| Formula | Space group | System | Theory | Surface energy σ [J/m2] |
|---|---|---|---|---|
| MnSiO3 clinopyroxene(010) surface | - | MnO2 termination above Mn | r2SCAN+U | 0.91 |
| hexagonal ScAuAl(10-10) surface | P-62c, hexagonal | Sc termination above Sc and 2 Au | r2SCAN | 1.72 |
| tetragonal AgCuAl2S4(103) surface | I-42m, tetragonal | a half-occupied layer of Ag termination above S | r2SCAN | 0.57 |
| monoclinic RhSiTe(010) surface | P21/c, monoclinic | Si termination above Te | r2SCAN | 1.20 |
| triclinic Co3Al2Si3(010) surface | P-1, triclinic | Si termination above Al | r2SCAN | 1.31 |
| β-NiB4O7(100) surface | - | O termination above B | r2SCAN+U | 0.92 |
| triclinic Ca4GeN4(001) surface | P-1, triclinic | Ca termination above CaN | r2SCAN | 1.38 |
| orthorhombic MnCrO4(110) surface | Cmcm, orthorhombic | O termination above Cr and 2 O | r2SCAN+U | 0.72 |